Task: estimate the PET-OMat-S (machine-learned potential) result for LaLuNi4Ga2 (P-6m2, #187) (remark: without LO-TO splitting).
Answer: highest optical phonon frequency at Γ 241 cm-1

Q: What does PET-OMat-S (machine-learned potential) give for hcp Ni (remark: without LO-TO splitting)?
A: The highest optical phonon frequency at Γ is 292 cm-1.

Task: estimate the r2SCAN result for Sc2BC2 (I4/mmm, #139) (remark: without LO-TO splitting).
Answer: highest optical phonon frequency at Γ 1339 cm-1

Q: What does PBEsol give for La4RhZn3 (Pmm2) (remark: without LO-TO splitting)?
A: The highest optical phonon frequency at Γ is 179 cm-1.

Task: estimate the r2SCAN result for RuBi2AlO6 (R-3, #148) (remark: without LO-TO splitting).
Answer: highest optical phonon frequency at Γ 695 cm-1

Q: What does EAM (force field) give for TiCo5 (Cm, #8) (remark: without LO-TO splitting)?
A: The highest optical phonon frequency at Γ is 346 cm-1.

Q: What does MACE-MPA-0 (machine-learned potential) give for KCd2Hg2As3 (R-3m, #166) (remark: without LO-TO splitting)?
A: The highest optical phonon frequency at Γ is 152 cm-1.

Task: estimate the PET-OMAD-S+D3(BJ) (machine-learned potential) result for ZrPt2S6 (C2/m, #12) (remark: doubtful: it relaxed to a cell whose proportions differ from the given one's by over 8%; without LO-TO splitting).
Answer: highest optical phonon frequency at Γ 350 cm-1

Q: What does PBEsol give for Cu3LaAs2 (P-3m1) (remark: without LO-TO splitting)?
A: The highest optical phonon frequency at Γ is 205 cm-1.

Task: estimate the PET-MAD-S 1.6 (machine-learned potential) result for In3GaSb4 (P4/mmm) (remark: without LO-TO splitting).
Answer: highest optical phonon frequency at Γ 145 cm-1

Task: estimate the MACE-MPA-0 (machine-learned potential) result for EuAu3Ga (I4mm, #107) (remark: doubtful: it relaxed to a cell whose proportions differ from the given one's by over 8%; without LO-TO splitting).
Answer: highest optical phonon frequency at Γ 204 cm-1

Q: What does PBEsol give for LaTlSe2 (R-3m) (remark: without LO-TO splitting)?
A: The highest optical phonon frequency at Γ is 153 cm-1.

Q: What does SevenNet-l3i5 (machine-learned potential) give for Ga2CS (I-42d) (remark: without LO-TO splitting)?
A: The highest optical phonon frequency at Γ is 591 cm-1.

Q: What does MACE-MPA-0 (machine-learned potential) give for TaCoAgAl (F-43m, #216) (remark: without LO-TO splitting)?
A: The highest optical phonon frequency at Γ is 243 cm-1.

Task: estimate the PBEsol result for VPO5 (P42/mbc) (-1% uniaxial strain along [001]) (remark: without LO-TO splitting).
Answer: highest optical phonon frequency at Γ 1188 cm-1

Task: estimate the PBEsol result for Pb2NbIrO6 (Fm-3m, #225) (remark: without LO-TO splitting).
Answer: highest optical phonon frequency at Γ 805 cm-1